r2SCAN meta-GGA gives ordered Ta₀.₅Nb₂.₅Rh (space group P-4m2) a width of hyperbolic range of 0.00 eV and a mean interband ε2 from 800 to 2500 nm of 67.

r2SCAN meta-GGA gives KTlGe₂O₆ (space group C2/c) a mean Bader charge (K) of 0.86 e, a mean Bader charge (Tl) of 1.72 e, a mean Bader charge (Ge) of 2.48 e and a mean Bader charge (O) of -1.26 e.

r2SCAN meta-GGA predicts that SrPdZrS₃ (space group P2₁/m) has a sunlight absorbed by an opaque piece of 73 %, a daylight through a 10 nm film of 58 %, a width of hyperbolic range of 0.11 eV and a mean interband ε2 from 800 to 2500 nm of 2.7.

r2SCAN meta-GGA predicts that NiGa4 (space group Im-3m) has a colour CIELAB (L*) of 89, a colour CIELAB (a*) of -6, a colour CIELAB (b*) of 13 and a colour CIELAB (C*) of 14.

r2SCAN meta-GGA gives YSc2RhIn3Ge2 (space group Amm2) an electrons per atom (filled shells, In 5s) of 1.0, a band centre from the Fermi level (filled shells, In 5s) of -6.75 eV, an electrons per atom (filled shells, In 5p) of 2.2, a band centre from the Fermi level (filled shells, In 5p) of -3.79 eV, an electrons per atom (filled shells, Ge 4s) of 1.3 and a band centre from the Fermi level (filled shells, Ge 4s) of -9.28 eV.

r2SCAN meta-GGA gives ScOsGe (space group P-62m) a colour CIELAB (L*) of 76, a colour CIELAB (a*) of 4, a colour CIELAB (b*) of 2 and a colour CIELAB (C*) of 4.

r2SCAN meta-GGA predicts that SrPt₂Zn₂ (space group I4/mmm) has an interband ε2 (0.5 eV) of 35, an interband ε2 (0.75 eV) of 33, an interband ε2 (1 eV) of 38, an interband ε2 (1.25 eV) of 36, an interband ε2 (1.5 eV) of 24 and an interband ε2 (2 eV) of 18.

r2SCAN meta-GGA predicts that TaZn₅ (space group Cmmm) has a colour CIELAB (L*) of 76, a colour CIELAB (a*) of 1, a colour CIELAB (b*) of 2 and a colour CIELAB (C*) of 2.